{"compound": "Ta3NbO10", "space_group": "Amm2", "system": "+1.5% uniaxial strain along [100], other dimensions held", "method": "PBEsol", "remark": "doubtful", "hole eff. mass (directional harmonic avg.) [m₀]": 7.603}
{"compound": "SnTiO3", "space_group": "Amm2", "method": "PBE", "hole eff. mass (directional harmonic avg.) [m₀]": 0.468}
{"compound": "FeNaBr4", "space_group": "P4/mmm", "method": "r²SCAN", "remark": "doubtful", "hole eff. mass (directional harmonic avg.) [m₀]": 1.009}
{"compound": "TiSi2O6", "space_group": "C2", "system": "under uniaxial strain of -3.6% in the [010] direction", "method": "PBE", "hole eff. mass (directional harmonic avg.) [m₀]": 2.696, "strain energy per atom [meV/atom]": 3.825, "σ (uniaxial, tension positive) [GPa]": -1.899}
{"compound": "ordered YScAl0.5In0.5N3", "space_group": "P2/m", "system": "-4.5% isotropic strain within the (001) plane", "method": "PBEsol", "remark": "doubtful: the gap is so narrow that the bands may be inverted", "hole eff. mass (directional harmonic avg.) [m₀]": 0.450}
{"compound": "PbHfO3 (lead hafnate)", "space_group": "I4/m", "method": "mBJ", "hole eff. mass (directional harmonic avg.) [m₀]": 1.341}
{"compound": "Y2In2AlN5", "space_group": "Imm2", "system": "at 9 GPa", "method": "PBE", "remark": "doubtful", "hole eff. mass (directional harmonic avg.) [m₀]": 0.560}
{"compound": "ordered Ga0.5Al0.5As", "space_group": "Cm", "system": "+0.8% isotropic strain within the (100) plane", "method": "PBEsol", "hole eff. mass (directional harmonic avg.) [m₀]": 0.175, "strain energy per atom [meV/atom]": 1.439, "mean in-plane normal stress in the tension-positive convention [GPa]": 1.262}